DFT results

Within r²SCAN, a (100) slab of ordered Hf0.5Ti0.5O2 [I4_1/amd, No. 141] is found to have an E_surf of 0.86 J/m2.
Within r²SCAN, a (10-11) slab of LuYO3 [P6_3/mmc, No. 194] is found to have an E_surf of 1.42 J/m2.
Within r²SCAN, a (001) slab of Cs3(P2O2F10)(PF6) [P-1, No. 2] is found to have an E_surf of 0.08 J/m2.
Within r²SCAN, the (011) surface of Mn4GeSi3 [Pm] is found to have an E_surf of 1.43 J/m2.